Simulation summary

* GaNi2Pd in P4/mmm: DFT (r2SCAN) D_calc 9.868 g/cm^3, mean nearest-neighbour (NN) spacing 2.581 angstrom, a-axis lattice constant 3.651 angstrom, cell parameter along the c axis 3.706 angstrom
* Li2CdSiSe4 in I-4: vdW-DF-cx (remark: without LO-TO splitting) highest phonon wavenumber at q = 0 (without LO–TO splitting) 415 cm⁻¹
* Ga4V2Zr in I4/mmm: DFT (r2SCAN) D(E) averaged from about 0.2 eV below to about 0.2 eV above EF 0.334 states/eV per atom
* disilver trioxide (Ag2O3) in Fdd2: r2SCAN+rVV10 calculated E_gap 0.8 eV
* MoPAs in Cmc21: PBEsol+DMFT largest persistent d-electron local moment in the paramagnet 0.017 Bohr magnetons, maximum instantaneous local moment of a d shell 1.714 Bohr magnetons, quasi-particle mass in units of the bare band mass 1.097
* InN2Sc in Pmmm: LAK (remark: doubtful: it includes the strain energy of another functional's geometry) heat of formation -1.0 eV per atom
* anti-CdCl2-type yttrium hypocarbide, -0.8% (0001) biaxial strain: PET-OMAD-S (machine-learned potential) (remark: without LO-TO splitting) highest phonon wavenumber at q = 0 (without LO–TO splitting) 416 cm⁻¹
* GaInLi2Se4 in I-4, uniaxially strained by +1% along [001]: DFT (r2SCAN) static k value 8
* BaLiSi in P63/mmc: PET-OMat-S (machine-learned potential) (remark: doubtful: it relaxed to a cell whose proportions differ from the given one's by over 8%) B0 27 GPa
* Sc3HfZr2Ni6 in C2/m: HISS calculated E_gap 0.0 eV
* AsS3Zn in C2/m, +1.5% (001) biaxial strain: DFT (LDA) E_strained − E_unstrained 4.080 meV atom⁻¹, ⟨σ∥⟩ (tension positive) 2.163 GPa
* KNa2RbTe4Zr in P2: hybrid DFT (HSE06) (remark: without LO-TO splitting) highest phonon wavenumber at q = 0 (without LO–TO splitting) 242 cm⁻¹
* CsKSn2O3 in C2: DFT (r2SCAN) average volume per atom 24 Å³/atom
* GaN2Sc in Cm, uniaxially strained by +2% along [010]: DFT (PBEsol) wavenumber of the lowest-lying optical phonon at the Brillouin zone centre (negative if imaginary) 131.9 cm⁻¹
* AgBiCd in C2/m: hybrid DFT (HSE06) D(E) averaged from about 0.2 eV below to about 0.2 eV above EF 0.176 states/eV per atom
* quartz (silicon dioxide) in P3221, shear strain of +6.75% between the [1-100] and [0001] directions: non-SCC DFTB (tight binding) E_strained − E_unstrained 9.127 meV atom⁻¹, τ 3.589 GPa
* Ag2MgSnTe4 in I-4: PBE0 calculated Eg^dir 1.721 eV
* In4SSe in C2/m: r2SCAN+rVV10 B0 37 GPa
* CGe2SiSn4 in Amm2, uniaxially strained by -1.6% along [100]: DFT (LDA) average volume per atom 24 Å³/atom
* AgGaY2 in Amm2: HSE03 average volume per atom 24 Å³/atom
* distrontium germanide (Sr2Ge) in Fm-3m: DFT (PBEsol) B0 30 GPa
* CsF6LiNi in P312: PET-OMAD-S (machine-learned potential) (remark: without LO-TO splitting) highest phonon wavenumber at q = 0 (without LO–TO splitting) 630 cm⁻¹
* germanium(IV) selenide (GeSe2) in P63mc, -1.5% (0001) biaxial strain: rVV10 calculated E_gap 0.0 eV; vs experiment: unstrained GeSe2 (amorphous): optical gap 2.2 eV (optical absorption)
* Ba2GaZn in P4/mmm: DFT (r2SCAN) basal-plane resistivity scaling figure of merit (ρ0λ) 26.07 10⁻¹⁶ Ω m², out-of-plane (c-axis) ρλ product 13.53 10⁻¹⁶ Ω m²
* Be3Mg2S2Se3 in R3m: PET-OMAD-S (machine-learned potential) heat of formation -1.0 eV per atom
* BeCd4S5 in I-4m2: hybrid DFT (HSE06) calculated E_gap 2.4 eV
* Bi2MgTe4 in R-3m, shear strain of +2.4% between the [0001] and [1-100] directions: HSE06+D3(BJ) wavenumber of the lowest-lying optical phonon at the Brillouin zone centre (negative if imaginary) 31.35 cm⁻¹
* LuHAt2 in P63/mmc: HSE06+D3 D_calc 8.871 g/cm^3, mean nearest-neighbour (NN) spacing 2.732 angstrom, a-axis lattice constant 3.987 angstrom, cell parameter along the c axis 16.20 angstrom, mean distance between the lutetium site and the 3 closest atoms 2.302 angstrom
* SSeTe2Zn4 in P-42m: DFT (PBEsol) θD from the mean sound velocity 257.1 K
* N4Sc2SnZn in I-4: HSE06+BSE index of refraction at 589 nm (excitons included) 2.593
* AuBa2P2Pd in P-6m2, pressurized to 6 GPa: MACE-MPA-0 (machine-learned potential) wavenumber of the lowest-lying optical phonon at the Brillouin zone centre (negative if imaginary) 71.79 cm⁻¹
* S2Sc2Te in Immm, +1.5% (100) biaxial strain: M08-HX calculated Eg^dir 4.646 eV